First-principles data

scheelite-type barium tungsten oxide, temp. 300 K by r²SCAN → third-order force as a percentage of the second-order force for classical thermal displacements 15, four-phonon scattering as a percentage of all scattering of heat-carrying phonons 10, tunnelling contribution as a percentage of thermal conductivity 8
AgGaCr4Se8 (space group F-43m), at 600 K by r²SCAN → third-order force as a percentage of the second-order force for classical thermal displacements 24, four-phonon scattering as a percentage of all scattering of heat-carrying phonons 12, tunnelling contribution as a percentage of thermal conductivity 9
monoclinic ordered CaTe0.5Se0.25S0.25 (space group P2/m), temp. 300 K by r2SCAN+rVV10 → third-order force as a percentage of the second-order force for classical thermal displacements 18, four-phonon scattering as a percentage of all scattering of heat-carrying phonons 7, tunnelling contribution as a percentage of thermal conductivity 2
monoclinic CuSc2B4O10 (space group P21/c), temp. 300 K by r²SCAN → third-order force as a percentage of the second-order force for classical thermal displacements 11, four-phonon scattering as a percentage of all scattering of heat-carrying phonons 4, tunnelling contribution as a percentage of thermal conductivity 9
Mg2ZnBi2 (space group Ibam), at 300 K by r2SCAN+rVV10 → third-order force as a percentage of the second-order force for classical thermal displacements 26, four-phonon scattering as a percentage of all scattering of heat-carrying phonons 14, tunnelling contribution as a percentage of thermal conductivity 11
wurtzite beryllium monosulfide, temp. 600 K by r²SCAN → third-order force as a percentage of the second-order force for classical thermal displacements 21, four-phonon scattering as a percentage of all scattering of heat-carrying phonons 11, tunnelling contribution as a percentage of thermal conductivity 0.00
β-YDS (space group C2/m), temp. 600 K by r²SCAN → third-order force as a percentage of the second-order force for classical thermal displacements 19, four-phonon scattering as a percentage of all scattering of heat-carrying phonons 24, tunnelling contribution as a percentage of thermal conductivity 13
tetragonal Mg6CoMnO8 (space group P4/mmm), temp. 600 K by r2SCAN+U → third-order force as a percentage of the second-order force for classical thermal displacements 20, four-phonon scattering as a percentage of all scattering of heat-carrying phonons 11
orthorhombic InB4O7 (space group Pmn21), temp. 300 K by r²SCAN → third-order force as a percentage of the second-order force for classical thermal displacements 10, four-phonon scattering as a percentage of all scattering of heat-carrying phonons 10, tunnelling contribution as a percentage of thermal conductivity 7
hexagonal Ca6Sn2Ge (space group P-62m), temp. 600 K by r²SCAN → third-order force as a percentage of the second-order force for classical thermal displacements 26, four-phonon scattering as a percentage of all scattering of heat-carrying phonons 14, tunnelling contribution as a percentage of thermal conductivity 24
rhombohedral MgHfN2 (space group R-3m), temp. 300 K by r²SCAN → third-order force as a percentage of the second-order force for classical thermal displacements 12, four-phonon scattering as a percentage of all scattering of heat-carrying phonons 6, tunnelling contribution as a percentage of thermal conductivity 1
rhombohedral Mn3PSe8 (space group R-3m), temp. 600 K by r2SCAN+rVV10 → third-order force as a percentage of the second-order force for classical thermal displacements 26, four-phonon scattering as a percentage of all scattering of heat-carrying phonons 9, tunnelling contribution as a percentage of thermal conductivity 3
monoclinic La2CoHfO6 (space group P21/c), temp. 600 K by r2SCAN+U → third-order force as a percentage of the second-order force for classical thermal displacements 21, four-phonon scattering as a percentage of all scattering of heat-carrying phonons 11, tunnelling contribution as a percentage of thermal conductivity 28
Sr4GeN4 (space group P21/c), at 300 K by r²SCAN → third-order force as a percentage of the second-order force for classical thermal displacements 17, four-phonon scattering as a percentage of all scattering of heat-carrying phonons 7, tunnelling contribution as a percentage of thermal conductivity 21
hexagonal MoBr3 (molybdenum(III) bromide) (space group P63/mcm), temp. 600 K by r2SCAN+U+rVV10 → third-order force as a percentage of the second-order force for classical thermal displacements 29, four-phonon scattering as a percentage of all scattering of heat-carrying phonons 37, tunnelling contribution as a percentage of thermal conductivity 4
trigonal NiPdV2O8 (space group P-3m1), temp. 600 K by r2SCAN+U → third-order force as a percentage of the second-order force for classical thermal displacements 22, four-phonon scattering as a percentage of all scattering of heat-carrying phonons 11, tunnelling contribution as a percentage of thermal conductivity 11